DFT results

| formula | case | theory | remark | result |
|---|---|---|---|---|
| the gas-phase reaction Hf(OMe)3(OiPr) → HfH(OMe)3 + Me2CO | - | PBE0-D3(BJ) | - | imaginary frequency of the transition state (absolute value) 93 cm⁻¹; breaking C-H bond length in the transition state 2.203 Å; breaking Hf-O bond length in the transition state 2.317 Å; r‡(Hf···H), forming 1.909 Å |
| gas-phase reaction SiF3N(CH3)2 → CH3NCH2 + SiHF3 | - | PBE0-D3(BJ) | - | magnitude of the imaginary frequency at the transition state 878 cm⁻¹; C-H bond length in the transition state (breaking bond) 1.826 Å; Si-N bond length in the transition state (breaking bond) 1.812 Å; d(Si–H) at the transition state for the incipient bond 1.658 Å |
| gas-phase reaction SeH(NHMe) → Se + MeNH2 | - | PBE0-D3(BJ) | - | imaginary frequency of the transition state (absolute value) 1532 cm⁻¹; breaking Se-H bond length in the transition state 1.572 Å; breaking Se-N bond length in the transition state 1.990 Å; r‡(N···H), forming 1.411 Å |
| gas-phase reaction AsH2(iBu) → AsH3 + Me2C=CH2 | - | PBE0-D3(BJ) | - | imaginary frequency of the transition state (absolute value) 1038 cm⁻¹; breaking C-H bond length in the transition state 1.341 Å; breaking As-C bond length in the transition state 2.650 Å; r‡(As···H), forming 1.788 Å |
| gas-phase reaction SiCl3(NiPr2) → SiHCl3 + iPrN=CMe2 | - | PBE0-D3(BJ) | - | imaginary frequency of the transition state (absolute value) 489 cm⁻¹; breaking C-H bond length in the transition state 1.880 Å; breaking Si-N bond length in the transition state 1.821 Å; r‡(Si···H), forming 1.576 Å |
| the gas-phase reaction In(NEt2) → InH + EtN=CHMe | - | PBE0-D3(BJ) | - | imaginary frequency of the transition state (absolute value) 531 cm⁻¹; breaking C-H bond length in the transition state 1.854 Å; breaking In-N bond length in the transition state 2.450 Å; r‡(In···H), forming 1.949 Å |
| gas-phase reaction Al(dmap)(CH3)2 → Al(CH3N(CH3)CH2CH(CH2)O)(CH3) + CH4 | dmap: 1-dimethylamino-2-propoxide | PBE0-D3(BJ) | - | magnitude of the imaginary frequency at the transition state 1427 cm⁻¹; C-H bond length in the transition state (breaking bond) 1.551 Å; Al-C bond length in the transition state (breaking bond) 2.276 Å; d(C–H) at the transition state for the incipient bond 1.394 Å |
| gas-phase reaction InMe2(NHiPr) → InMe2(NH2) + propene | - | PBE0-D3(BJ) | - | imaginary frequency of the transition state (absolute value) 1319 cm⁻¹; breaking C-H bond length in the transition state 1.644 Å; breaking N-C bond length in the transition state 1.545 Å; r‡(N···H), forming 1.180 Å |
| the gas-phase reaction ZnH(hmds) → Zn + SiMe3(NHSiMe3) | hmds: bis(trimethylsilyl)amido | PBE0-D3(BJ) | - | imaginary frequency of the transition state (absolute value) 1092 cm⁻¹; breaking Zn-H bond length in the transition state 1.626 Å; breaking Zn-N bond length in the transition state 2.031 Å; r‡(N···H), forming 1.766 Å |
| gas-phase reaction MgEt2 → MgHEt + C2H4 | - | PBE0-D3(BJ) | - | imaginary frequency of the transition state (absolute value) 714 cm⁻¹; breaking C-H bond length in the transition state 1.733 Å; breaking Mg-C bond length in the transition state 2.258 Å; r‡(Mg···H), forming 1.799 Å |
| gas-phase reaction InH2(tBu) → InH + isobutane | - | ωB97M-V | spin-contaminated | imaginary frequency of the transition state (absolute value) 485 cm⁻¹; breaking In-H bond length in the transition state 1.757 Å; breaking In-C bond length in the transition state 3.133 Å; r‡(C···H), forming 2.313 Å |
| gas-phase reaction Ir(MeCp)(CO)2 + NH3 → Ir(NH2)(CO)2 + MeCpH | - | PBE0-D3(BJ) | - | imaginary frequency of the transition state (absolute value) 565 cm⁻¹; breaking N-H bond length in the transition state 1.532 Å; breaking Ir-C bond length in the transition state 3.174 Å; r‡(C···H), forming 1.223 Å; r‡(Ir···N), forming 2.061 Å |
| gas-phase reaction Se(OiPr)2 → Se(OH)(OiPr) + propene | - | PBE0-D3(BJ) | - | imaginary frequency of the transition state (absolute value) 1325 cm⁻¹; breaking C-H bond length in the transition state 1.295 Å; breaking O-C bond length in the transition state 2.155 Å; r‡(O···H), forming 1.347 Å |
| gas-phase reaction NiCp2 + HF → NiCpF + CpH | - | PBE0-D3(BJ) | - | imaginary frequency of the transition state (absolute value) 716 cm⁻¹; breaking F-H bond length in the transition state 1.296 Å; breaking Ni-C bond length in the transition state 3.097 Å; r‡(C···H), forming 1.280 Å; r‡(Ni···F), forming 1.933 Å |
| gas-phase reaction Ta(NtBu)(NEt2)3 → Ta(NtBu)(NHEt)(NEt2)2 + C2H4 | - | PBE0-D3(BJ) | - | imaginary frequency of the transition state (absolute value) 735 cm⁻¹; breaking C-H bond length in the transition state 1.753 Å; breaking N-C bond length in the transition state 1.558 Å; r‡(N···H), forming 1.129 Å |
| the gas-phase reaction AlH2(MeCp) → AlH + cyclo[C(CH3)CHCH2CHCH] | - | PBE0-D3(BJ) | a bond opens before this saddle, over an unknown barrier | magnitude of the imaginary frequency at the transition state 754 cm⁻¹; Al-C bond length in the transition state (breaking bond) 2.375 Å; Al-H bond length in the transition state (breaking bond) 1.773 Å; d(C–H) at the transition state for the incipient bond 1.381 Å |
| the gas-phase reaction TeHEt → Te + C2H6 | - | PBE0-D3(BJ) | - | imaginary frequency of the transition state (absolute value) 1007 cm⁻¹; breaking Te-H bond length in the transition state 1.721 Å; breaking Te-C bond length in the transition state 2.421 Å; r‡(C···H), forming 1.436 Å |
| gas-phase reaction AlH2Me → AlH + CH4 | - | PBE0-D3(BJ) | - | imaginary frequency of the transition state (absolute value) 1316 cm⁻¹; breaking Al-H bond length in the transition state 1.576 Å; breaking Al-C bond length in the transition state 2.245 Å; r‡(C···H), forming 1.718 Å |
| gas-phase reaction RhF3 + H2 → RhHF2 + HF | - | PBE0-D3(BJ) | - | imaginary frequency of the transition state (absolute value) 1047 cm⁻¹; internuclear distance of the partially broken H-H bond in the activated complex 0.983 Å; breaking Rh-F bond length in the transition state 2.026 Å; r‡(F···H), forming 1.254 Å; r‡(Rh···H), forming 1.743 Å |
| gas-phase reaction Al(OtBu)3 → Al(OH)(OtBu)2 + Me2C=CH2 | - | PBE0-D3(BJ) | - | imaginary frequency of the transition state (absolute value) 1628 cm⁻¹; breaking C-H bond length in the transition state 1.282 Å; breaking O-C bond length in the transition state 2.112 Å; r‡(O···H), forming 1.362 Å |
| gas-phase reaction SeMe2 + H2O → SeMe(OH) + CH4 | - | PBE0-D3(BJ) | - | imaginary frequency of the transition state (absolute value) 1796 cm⁻¹; breaking O-H bond length in the transition state 1.294 Å; breaking Se-C bond length in the transition state 2.575 Å; r‡(C···H), forming 1.314 Å; r‡(Se···O), forming 2.148 Å |
| the gas-phase reaction NiBr2 + NH3 → NiBr(NH2) + HBr | - | PBE0-D3(BJ) | - | imaginary frequency of the transition state (absolute value) 156 cm⁻¹; breaking N-H bond length in the transition state 1.525 Å; breaking Ni-Br bond length in the transition state 3.913 Å; r‡(Br···H), forming 1.546 Å; r‡(Ni···N), forming 1.817 Å |
| the gas-phase reaction SnF4 + NH3 → SnF3(NH2) + HF | - | PBE0-D3(BJ) | - | imaginary frequency of the transition state (absolute value) 330 cm⁻¹; breaking N-H bond length in the transition state 1.403 Å; breaking Sn-F bond length in the transition state 2.288 Å; r‡(F···H), forming 1.065 Å; r‡(Sn···N), forming 2.069 Å |
| the gas-phase reaction Nb(NEtMe)5 → Nb(NHMe)(NEtMe)4 + C2H4 | - | PBE0-D3(BJ) | - | imaginary frequency of the transition state (absolute value) 659 cm⁻¹; breaking C-H bond length in the transition state 1.775 Å; breaking N-C bond length in the transition state 1.552 Å; r‡(N···H), forming 1.119 Å |